WMo11 [No. 71], V_{Mo}⁰ defect (site 5 of 5), W-rich case, periodic cell with 24 atoms
functional: optB88-vdW
remark: doubtful: it includes the strain energy of another functional's geometry
defect formation enthalpy ΔHf: 2.82 eV

CdSb2O6 [No. 162], H_{i}⁰ defect, 27-atom supercell, referenced to the pure elements
functional: DFT (PBEsol)
defect formation enthalpy ΔHf: -0.05 eV

Cs3NaMo2O8 [P-3m1], neutral He interstitial, 28-atom cell, from the pure elements
functional: PET-OMAD-S+D3(BJ) (machine-learned potential)
defect formation enthalpy ΔHf: 0.51 eV

CrMoCN [P-3m1], neutral N interstitial, 32-atom cell, from the pure elements
functional: hybrid DFT (HSE06)
remark: doubtful: it includes the strain energy of another functional's geometry
defect formation enthalpy ΔHf: 3.32 eV

Si2GeSn [No. 24], V_{Sn}⁰ defect, 32-atom supercell, referenced to the pure elements
functional: MS2
remark: doubtful: it includes the strain energy of another functional's geometry
defect formation enthalpy ΔHf: 3.53 eV

WCo3Ni4 [I4/mmm], neutral H interstitial, 32-atom cell, from the pure elements
functional: DFT (r2SCAN)
defect formation enthalpy ΔHf: 0.25 eV

MgZr3N [No. 47], O_{i}⁰ defect, 30-atom supercell, referenced to the pure elements
functional: DFT (PBEsol)
defect formation enthalpy ΔHf: -4.99 eV

Sr2Ca2Zn3 [No. 166], Ca_{i}⁰ defect, 28-atom supercell, referenced to the pure elements
functional: DFT (r2SCAN)
defect formation enthalpy ΔHf: 0.66 eV